First-principles data

Compound	Space group	Method	Computed Eg^SOC [eV]
PbSb2Po4	R-3m, No. 166	DFT-HSE06	0.00